amorphous InGaZnO4 of low density (4.75 g/cm³), O atom (bonded to 1 In, 1 Ga and 1 Zn; 3.29 Å from the defect) at an O vacancy (charge 0; the missing O was bonded to 2 In and 1 Ga; nearest metals In at 1.5 Å, Ga at 1.7 Å, Zn at 2.5 Å, In at 2.7 Å and Ga at 3.0 Å) / r2SCAN (remark: not checked against measurements; a learned potential made the glass; includes a lasting rearrangement of the glass; with the core hole its sign may differ) / initial-state O 1s core-level shift (CLS) from the mean O binding energy in the defect-free film -0.01 eV / change in the atom's initial-state O 1s binding energy on introducing the defect -0.20 eV
amorphous indium zinc oxide with an atomic In:Zn ratio of 2:1, O atom (bonded to 2 In and 1 Zn; 3.05 Å from the defect) at interstitial H (charge -1; as a hydroxyl; nearest metals Zn at 2.4 Å, In at 2.5 Å, Zn at 2.8 Å, Zn at 2.8 Å and Zn at 2.9 Å) / r2SCAN (remark: not checked against measurements; a learned potential made the glass; it may ionize in a larger cell; metals trap two of the electrons, and in HSE06 such forms are almost never as stable as charge +1; includes a lasting rearrangement of the glass; without the cell's charged background, about 0.2 eV higher per unit of positive charge; with the core hole its sign may differ) / initial-state O 1s core-level shift (CLS) from the mean O binding energy in the defect-free film -0.33 eV / change in the atom's initial-state O 1s binding energy on introducing the defect -0.04 eV
amorphous Ga2O3, O atom (bonded to 3 Ga; 3.27 Å from the defect) at an O vacancy holding one H (charge -1; as H on metal; the missing O was bonded to 3 Ga; nearest metals Ga at 1.5 Å, Ga at 1.7 Å, Ga at 2.0 Å, Ga at 3.1 Å and Ga at 3.3 Å) / r2SCAN (remark: not checked against measurements; a learned potential made the glass; metals trap two of the electrons; without the cell's charged background, about 0.2 eV higher per unit of positive charge; with the core hole its sign may differ) / initial-state O 1s core-level shift (CLS) from the mean O binding energy in the defect-free film 0.10 eV / change in the atom's initial-state O 1s binding energy on introducing the defect -0.36 eV
amorphous indium gallium oxide with an atomic In:Ga ratio of 1:5, O atom (bonded to 1 In and 2 Ga; 2.44 Å from the defect) at interstitial H (charge +1; as a hydroxyl; nearest metals Ga at 2.4 Å, Ga at 2.6 Å, Ga at 2.9 Å, Ga at 2.9 Å and In at 3.1 Å) / r2SCAN (remark: not checked against measurements; a learned potential made the glass; includes a lasting rearrangement of the glass; without the cell's charged background, about 0.2 eV higher per unit of positive charge; with the core hole its sign may differ) / initial-state O 1s core-level shift (CLS) from the mean O binding energy in the defect-free film -0.13 eV / change in the atom's initial-state O 1s binding energy on introducing the defect -0.03 eV
amorphous gallium zinc oxide with an atomic Ga:Zn ratio of 2:1, O atom (bonded to 2 Ga and 1 Zn; 2.79 Å from the defect) at interstitial H (charge -1; as H on metal; nearest metals Ga at 1.6 Å, Zn at 2.1 Å, Zn at 2.8 Å, Ga at 2.9 Å and Zn at 3.5 Å) / r2SCAN (remark: not checked against measurements; a learned potential made the glass; usually not the lowest form at this charge; includes a lasting rearrangement of the glass; without the cell's charged background, about 0.2 eV higher per unit of positive charge; with the core hole its sign may differ) / initial-state O 1s core-level shift (CLS) from the mean O binding energy in the defect-free film -0.53 eV / change in the atom's initial-state O 1s binding energy on introducing the defect -0.05 eV
amorphous In-Ga-Zn-O (In:Ga:Zn = 4:1:1), O atom (bonded to 3 In; 3.33 Å from the defect) at an O vacancy holding one H (charge -1; as H on metal; the missing O was bonded to 4 In; nearest metals In at 1.8 Å, In at 2.1 Å, In at 2.5 Å, In at 2.5 Å and Ga at 3.4 Å) / r2SCAN (remark: not checked against measurements; a learned potential made the glass; it may ionize in a larger cell; metals trap two of the electrons, and in HSE06 such forms are almost never as stable as charge +1; without the cell's charged background, about 0.2 eV higher per unit of positive charge; with the core hole its sign may differ) / initial-state O 1s core-level shift (CLS) from the mean O binding energy in the defect-free film 0.16 eV / change in the atom's initial-state O 1s binding energy on introducing the defect 0.04 eV
amorphous Ga-Zn oxide (Ga:Zn = 5:1), O atom (bonded to 2 Ga and 1 Zn; 3.01 Å from the defect) at an O vacancy (charge +2; the missing O was bonded to 2 Ga and 1 Zn; nearest metals Ga at 1.8 Å, Zn at 2.4 Å, Ga at 2.5 Å, Ga at 3.2 Å and Ga at 3.5 Å) / r2SCAN (remark: not checked against measurements; a learned potential made the glass; without the cell's charged background, about 0.2 eV higher per unit of positive charge; with the core hole its sign may differ) / initial-state O 1s core-level shift (CLS) from the mean O binding energy in the defect-free film 0.19 eV / change in the atom's initial-state O 1s binding energy on introducing the defect 0.16 eV
amorphous In-Ga-Zn-O (In:Ga:Zn = 2:3:1), O atom (bonded to 1 In and 2 Zn; 3.65 Å from the defect) at interstitial H (charge -1; as a hydroxyl; nearest metals Zn at 2.4 Å, Ga at 2.6 Å, In at 2.7 Å, In at 2.8 Å and Ga at 3.0 Å) / r2SCAN (remark: not checked against measurements; a learned potential made the glass; it may ionize in a larger cell; metals trap two of the electrons, and in HSE06 such forms are almost never as stable as charge +1; without the cell's charged background, about 0.2 eV higher per unit of positive charge; with the core hole its sign may differ) / initial-state O 1s core-level shift (CLS) from the mean O binding energy in the defect-free film -0.47 eV / change in the atom's initial-state O 1s binding energy on introducing the defect 0.11 eV
amorphous In-Ga-Zn-O (In:Ga:Zn = 1:3:2), O atom (bonded to 1 In, 1 Ga and 1 Zn; 3.02 Å from the defect) at an O vacancy with one H 2.5 Å away (charge -1; as H on metal; the missing O was bonded to 2 In, 1 Ga and 1 Zn; the metals nearest to the vacant site are In at 1.8 Å, In at 1.9 Å, Ga at 2.3 Å, Zn at 2.5 Å and Zn at 3.7 Å) / r2SCAN (remark: not checked against measurements; a learned potential made the glass; metals trap two of the electrons, and in HSE06 such forms are almost never as stable as charge +1; without the cell's charged background, about 0.2 eV higher per unit of positive charge; with the core hole its sign may differ) / initial-state O 1s core-level shift (CLS) from the mean O binding energy in the defect-free film -0.32 eV / change in the atom's initial-state O 1s binding energy on introducing the defect -0.13 eV
amorphous indium zinc oxide with an atomic In:Zn ratio of 5:1, O atom (bonded to 2 In and 2 Zn; 3.19 Å from the defect) at an O vacancy (charge +2; the missing O was bonded to 2 In and 1 Zn; nearest metals Zn at 2.3 Å, In at 2.3 Å, In at 2.5 Å, Zn at 3.0 Å and Zn at 3.1 Å) / r2SCAN (remark: not checked against measurements; a learned potential made the glass; without the cell's charged background, about 0.2 eV higher per unit of positive charge; with the core hole its sign may differ) / initial-state O 1s core-level shift (CLS) from the mean O binding energy in the defect-free film -0.47 eV / change in the atom's initial-state O 1s binding energy on introducing the defect 0.21 eV
amorphous gallium zinc oxide with an atomic Ga:Zn ratio of 1:1, O atom (bonded to 2 Ga and 2 Zn; 3.71 Å from the defect) at an O vacancy holding two H (charge +2; as one H on metal and a hydroxyl; the missing O was bonded to 2 Ga and 1 Zn; nearest metals Zn at 1.7 Å, Ga at 1.8 Å, Ga at 3.0 Å, Ga at 3.1 Å and Ga at 3.6 Å) / r2SCAN (remark: not checked against measurements; a learned potential made the glass; includes a lasting rearrangement of the glass; without the cell's charged background, about 0.2 eV higher per unit of positive charge; with the core hole its sign may differ) / initial-state O 1s core-level shift (CLS) from the mean O binding energy in the defect-free film 0.66 eV / change in the atom's initial-state O 1s binding energy on introducing the defect 0.23 eV
amorphous In-Ga-Zn-O (In:Ga:Zn = 2:1:2), O atom (bonded to 2 In and 2 Zn; 3.94 Å from the defect) at interstitial H (charge -1; as a hydroxyl; nearest metals Zn at 2.3 Å, Zn at 2.4 Å, In at 2.4 Å, Zn at 2.5 Å and Ga at 3.3 Å) / r2SCAN (remark: not checked against measurements; a learned potential made the glass; it may ionize in a larger cell; metals trap two of the electrons, and in HSE06 such forms are almost never as stable as charge +1; without the cell's charged background, about 0.2 eV higher per unit of positive charge; with the core hole its sign may differ) / initial-state O 1s core-level shift (CLS) from the mean O binding energy in the defect-free film 0.15 eV / change in the atom's initial-state O 1s binding energy on introducing the defect -0.19 eV
amorphous In-Ga-Zn oxide (In:Ga:Zn = 2:2:1), O atom (bonded to 2 In and 1 Ga; 3.91 Å from the defect) at interstitial H (charge +1; as a hydroxyl; nearest metals In at 2.7 Å, Zn at 2.9 Å, In at 3.0 Å, Zn at 3.0 Å and In at 3.0 Å) / r2SCAN (remark: not checked against measurements; a learned potential made the glass; includes a lasting rearrangement of the glass; without the cell's charged background, about 0.2 eV higher per unit of positive charge; with the core hole its sign may differ) / initial-state O 1s core-level shift (CLS) from the mean O binding energy in the defect-free film -0.46 eV / change in the atom's initial-state O 1s binding energy on introducing the defect -0.05 eV
amorphous In-Ga-Zn-O (In:Ga:Zn = 5:1:6), O atom (bonded to 1 Ga and 3 Zn; 3.34 Å from the defect) at an O vacancy with one H 2.7 Å away (charge -1; as H on metal; the missing O was bonded to 1 In, 1 Ga and 1 Zn; the metals nearest to the vacant site are Ga at 1.6 Å, Zn at 1.7 Å, In at 2.3 Å, Zn at 3.2 Å and Zn at 3.7 Å) / r2SCAN (remark: not checked against measurements; a learned potential made the glass; it may ionize in a larger cell; metals trap two of the electrons, and in HSE06 such forms are almost never as stable as charge +1; without the cell's charged background, about 0.2 eV higher per unit of positive charge; with the core hole its sign may differ) / initial-state O 1s core-level shift (CLS) from the mean O binding energy in the defect-free film 0.04 eV / change in the atom's initial-state O 1s binding energy on introducing the defect -0.09 eV
amorphous indium gallium oxide with an atomic In:Ga ratio of 2:1, O atom (bonded to 1 In and 2 Ga; 3.38 Å from the defect) at an O vacancy (charge +2; the missing O was bonded to 3 In and 1 Ga; nearest metals Ga at 1.8 Å, In at 2.1 Å, In at 2.1 Å, In at 2.6 Å and Ga at 3.8 Å) / r2SCAN (remark: not checked against measurements; a learned potential made the glass; includes a lasting rearrangement of the glass; without the cell's charged background, about 0.2 eV higher per unit of positive charge; with the core hole its sign may differ) / initial-state O 1s core-level shift (CLS) from the mean O binding energy in the defect-free film 0.54 eV / change in the atom's initial-state O 1s binding energy on introducing the defect -0.11 eV
amorphous indium gallium oxide with an atomic In:Ga ratio of 3:1, O atom (bonded to 3 In and 1 Ga; 3.49 Å from the defect) at interstitial H (charge +1; as a hydroxyl; nearest metals In at 2.5 Å, In at 2.7 Å, In at 2.9 Å, In at 3.2 Å and In at 3.3 Å) / r2SCAN (remark: not checked against measurements; a learned potential made the glass; without the cell's charged background, about 0.2 eV higher per unit of positive charge; with the core hole its sign may differ) / initial-state O 1s core-level shift (CLS) from the mean O binding energy in the defect-free film -0.15 eV / change in the atom's initial-state O 1s binding energy on introducing the defect -0.04 eV
amorphous In-Ga-Zn oxide (In:Ga:Zn = 1:2:1), O atom (bonded to 2 Ga and 1 Zn; 2.77 Å from the defect) at an O vacancy holding two H (charge 0; as two H on metals; the missing O was bonded to 1 In, 1 Ga and 1 Zn; nearest metals Zn at 1.8 Å, Ga at 2.1 Å, In at 2.6 Å, Ga at 3.1 Å and Ga at 3.2 Å) / r2SCAN (remark: not checked against measurements; a learned potential made the glass; with the core hole its sign may differ) / initial-state O 1s core-level shift (CLS) from the mean O binding energy in the defect-free film 0.08 eV / change in the atom's initial-state O 1s binding energy on introducing the defect -0.07 eV
amorphous In-Ga-Zn oxide (In:Ga:Zn = 1:1:4), O atom (bonded to 1 In, 2 Ga and 1 Zn; 2.83 Å from the defect) at an O vacancy holding one H (charge -1; as H on metal; the missing O was bonded to 1 In and 2 Zn; nearest metals Zn at 1.6 Å, Zn at 1.8 Å, In at 1.8 Å, Zn at 2.8 Å and In at 2.9 Å) / r2SCAN (remark: not checked against measurements; a learned potential made the glass; metals trap two of the electrons, and in HSE06 such forms are almost never as stable as charge +1; without the cell's charged background, about 0.2 eV higher per unit of positive charge; with the core hole its sign may differ) / initial-state O 1s core-level shift (CLS) from the mean O binding energy in the defect-free film 0.29 eV / change in the atom's initial-state O 1s binding energy on introducing the defect 0.04 eV
amorphous gallium zinc oxide with an atomic Ga:Zn ratio of 1:2, O atom (bonded to 1 Ga and 3 Zn; to 1 Ga and 2 Zn without the defect; 2.61 Å from the defect) at an O vacancy holding one H (charge -1; as H on metal; the missing O was bonded to 4 Zn; nearest metals Zn at 1.7 Å, Zn at 2.0 Å, Zn at 2.3 Å, Zn at 2.7 Å and Zn at 3.3 Å) / r2SCAN (remark: not checked against measurements; a learned potential made the glass; it may ionize in a larger cell; metals trap two of the electrons, and in HSE06 such forms are almost never as stable as charge +1; includes a lasting rearrangement of the glass; without the cell's charged background, about 0.2 eV higher per unit of positive charge; with the core hole its sign may differ) / initial-state O 1s core-level shift (CLS) from the mean O binding energy in the defect-free film 0.23 eV / change in the atom's initial-state O 1s binding energy on introducing the defect 0.53 eV
amorphous In-Ga-Zn oxide (In:Ga:Zn = 2:1:3), O atom (bonded to 2 In, 1 Ga and 1 Zn; to 2 In and 1 Ga without the defect; 3.72 Å from the defect) at interstitial H (charge -1; as a hydroxyl; nearest metals Zn at 2.5 Å, Ga at 2.7 Å, Zn at 2.7 Å, In at 2.9 Å and In at 2.9 Å) / r2SCAN (remark: not checked against measurements; a learned potential made the glass; it may ionize in a larger cell; metals trap two of the electrons, and in HSE06 such forms are almost never as stable as charge +1; includes a lasting rearrangement of the glass; without the cell's charged background, about 0.2 eV higher per unit of positive charge; with the core hole its sign may differ) / initial-state O 1s core-level shift (CLS) from the mean O binding energy in the defect-free film -1.02 eV / change in the atom's initial-state O 1s binding energy on introducing the defect -0.28 eV
amorphous In-Ga-Zn-O (In:Ga:Zn = 4:2:3), O atom (bonded to 4 In; 3.93 Å from the defect) at an O vacancy (charge 0; the missing O was bonded to 1 In, 1 Ga and 2 Zn; nearest metals Ga at 1.5 Å, Zn at 1.7 Å, Zn at 2.1 Å, In at 2.4 Å and Zn at 3.4 Å) / r2SCAN (remark: not checked against measurements; a learned potential made the glass; with the core hole its sign may differ) / initial-state O 1s core-level shift (CLS) from the mean O binding energy in the defect-free film -0.36 eV / change in the atom's initial-state O 1s binding energy on introducing the defect 0.11 eV
amorphous In-Ga-Zn-O (In:Ga:Zn = 1:3:6), O atom (bonded to 4 Zn; 3.07 Å from the defect) at an O vacancy with one H 4.2 Å away (charge -1; as H on metal; the missing O was bonded to 1 Ga and 3 Zn; the metals nearest to the vacant site are Zn at 1.4 Å, Zn at 1.4 Å, Zn at 1.6 Å, Zn at 3.4 Å and Zn at 3.4 Å) / r2SCAN (remark: not checked against measurements; a learned potential made the glass; metals trap two of the electrons, and in HSE06 such forms are almost never as stable as charge +1; without the cell's charged background, about 0.2 eV higher per unit of positive charge; with the core hole its sign may differ) / initial-state O 1s core-level shift (CLS) from the mean O binding energy in the defect-free film -0.17 eV / change in the atom's initial-state O 1s binding energy on introducing the defect 0.09 eV
amorphous In-Ga-Zn oxide (In:Ga:Zn = 3:1:1), O atom (bonded to 3 In and 1 Zn; 3.29 Å from the defect) at an O vacancy (charge 0; the missing O was bonded to 2 In and 1 Ga; nearest metals In at 1.6 Å, Ga at 1.7 Å, In at 2.2 Å, In at 3.1 Å and Zn at 3.5 Å) / r2SCAN (remark: not checked against measurements; a learned potential made the glass; with the core hole its sign may differ) / initial-state O 1s core-level shift (CLS) from the mean O binding energy in the defect-free film 0.10 eV / change in the atom's initial-state O 1s binding energy on introducing the defect -0.29 eV
amorphous indium gallium oxide with an atomic In:Ga ratio of 1:2, O atom (bonded to 3 Ga; 3.59 Å from the defect) at interstitial H (charge +1; as a hydroxyl; nearest metals Ga at 2.5 Å, Ga at 2.6 Å, Ga at 2.8 Å, Ga at 2.9 Å and In at 3.1 Å) / r2SCAN (remark: not checked against measurements; a learned potential made the glass; includes a lasting rearrangement of the glass; without the cell's charged background, about 0.2 eV higher per unit of positive charge; with the core hole its sign may differ) / initial-state O 1s core-level shift (CLS) from the mean O binding energy in the defect-free film 0.00 eV / change in the atom's initial-state O 1s binding energy on introducing the defect 0.05 eV
amorphous In-Ga-Zn-O (In:Ga:Zn = 3:2:1), O atom (bonded to 1 In, 1 Ga and 2 Zn; 3.49 Å from the defect) at an O vacancy (charge +2; the missing O was bonded to 1 In, 2 Ga and 1 Zn; nearest metals Zn at 2.4 Å, Ga at 2.5 Å, In at 2.8 Å, Ga at 2.9 Å and Ga at 3.5 Å) / r2SCAN (remark: not checked against measurements; a learned potential made the glass; without the cell's charged background, about 0.2 eV higher per unit of positive charge; with the core hole its sign may differ) / initial-state O 1s core-level shift (CLS) from the mean O binding energy in the defect-free film 0.59 eV / change in the atom's initial-state O 1s binding energy on introducing the defect 0.04 eV
amorphous In-Ga-Zn-O (In:Ga:Zn = 5:1:3), O atom (bonded to 1 In and 3 Zn; to 1 In and 2 Zn without the defect; 2.19 Å from the defect) at an O vacancy (charge +2; the missing O was bonded to 2 In and 2 Zn; nearest metals In at 2.1 Å, Zn at 2.4 Å, In at 2.6 Å, Zn at 2.8 Å and Zn at 2.8 Å) / r2SCAN (remark: not checked against measurements; a learned potential made the glass; includes a lasting rearrangement of the glass; without the cell's charged background, about 0.2 eV higher per unit of positive charge; with the core hole its sign may differ) / initial-state O 1s core-level shift (CLS) from the mean O binding energy in the defect-free film 0.02 eV / change in the atom's initial-state O 1s binding energy on introducing the defect 0.02 eV
amorphous indium gallium oxide with an atomic In:Ga ratio of 1:1, O atom (bonded to 2 In and 1 Ga; 3.56 Å from the defect) at an O vacancy (charge +2; the missing O was bonded to 4 In; nearest metals In at 2.1 Å, In at 2.2 Å, In at 2.2 Å, In at 2.2 Å and Ga at 3.4 Å) / r2SCAN (remark: not checked against measurements; a learned potential made the glass; without the cell's charged background, about 0.2 eV higher per unit of positive charge; with the core hole its sign may differ) / initial-state O 1s core-level shift (CLS) from the mean O binding energy in the defect-free film 0.12 eV / change in the atom's initial-state O 1s binding energy on introducing the defect 0.38 eV
amorphous In-Zn oxide (In:Zn = 1:3), O atom (neighbours Zn at 1.96 Å (which has 4 O), Zn at 2.01 Å (4 O), Zn at 2.03 Å (4 O), In at 2.14 Å (5 O)), defect-free, quenched sample 7 / r2SCAN (remark: not checked against measurements; a learned potential made the glass) / initial-state O 1s core-level shift (CLS) from the mean O binding energy in the defect-free film 0.51 eV
amorphous indium zinc oxide with an atomic In:Zn ratio of 1:1, O atom (of a hydroxyl; neighbours Zn at 2.05 Å (which has 5 O), Zn at 2.05 Å (4 O); H at 0.974 Å; 0.97 Å from the defect) at interstitial H (charge -1; as a hydroxyl; nearest metals Zn at 2.5 Å, Zn at 2.7 Å, In at 2.8 Å, In at 2.8 Å and In at 3.0 Å) / r2SCAN (remark: not checked against measurements; a learned potential made the glass; it may ionize in a larger cell; metals trap two of the electrons, and in HSE06 such forms are almost never as stable as charge +1; without the cell's charged background, about 0.2 eV higher per unit of positive charge; with the core hole its sign may differ) / initial-state O 1s core-level shift (CLS) from the mean O binding energy in the defect-free film -0.39 eV / change in the atom's initial-state O 1s binding energy on introducing the defect -0.85 eV
amorphous In2O3, O atom (bonded to 4 In; 2.78 Å from the defect) at an O vacancy holding one H (charge -1; as H on metal; the missing O was bonded to 4 In; nearest metals In at 1.9 Å, In at 2.2 Å, In at 2.4 Å, In at 2.4 Å and In at 3.4 Å) / r2SCAN (remark: not checked against measurements; a learned potential made the glass; it may ionize in a larger cell; metals trap two of the electrons, and in HSE06 such forms are almost never as stable as charge +1; includes a lasting rearrangement of the glass; without the cell's charged background, about 0.2 eV higher per unit of positive charge; with the core hole its sign may differ) / initial-state O 1s core-level shift (CLS) from the mean O binding energy in the defect-free film 0.00 eV / change in the atom's initial-state O 1s binding energy on introducing the defect 0.04 eV
amorphous In-Ga-Zn-O (In:Ga:Zn = 1:4:1), O atom (bonded to 3 Ga; 2.30 Å from the defect) at an O vacancy with one H 2.0 Å away (charge -1; as H on metal; the missing O was bonded to 1 In and 2 Ga; the metals nearest to the vacant site are Ga at 1.5 Å, In at 1.6 Å, Ga at 2.3 Å, Ga at 3.3 Å and Zn at 3.6 Å) / r2SCAN (remark: not checked against measurements; a learned potential made the glass; metals trap two of the electrons, and in HSE06 such forms are almost never as stable as charge +1; without the cell's charged background, about 0.2 eV higher per unit of positive charge; with the core hole its sign may differ) / initial-state O 1s core-level shift (CLS) from the mean O binding energy in the defect-free film 0.66 eV / change in the atom's initial-state O 1s binding energy on introducing the defect -0.29 eV
amorphous In-Zn oxide (In:Zn = 1:5), O atom (bonded to 4 Zn; 2.76 Å from the defect) at interstitial H (charge -1; as H on metal; nearest metals Zn at 1.7 Å, Zn at 1.7 Å, Zn at 2.9 Å, Zn at 3.1 Å and Zn at 3.2 Å) / r2SCAN (remark: not checked against measurements; a learned potential made the glass; usually not the lowest form at this charge; without the cell's charged background, about 0.2 eV higher per unit of positive charge; with the core hole its sign may differ) / initial-state O 1s core-level shift (CLS) from the mean O binding energy in the defect-free film -0.04 eV / change in the atom's initial-state O 1s binding energy on introducing the defect -0.02 eV